Computed values

When a film, in (001) orientation, of Rh3Ni4 (t_film ≈ 12 Å, surface ∥ parent {100}_cubic, outermost Rh → Ir) is calculated with HISS (remark: doubtful), the work function is 5.65 eV.
When N substituting for O (site 3 of 4) in BaGa4O7 in C2/c (1 in 14) is calculated with GAM (remark: doubtful: it includes the strain energy of another functional's geometry), the substitution energy is 4.75 eV.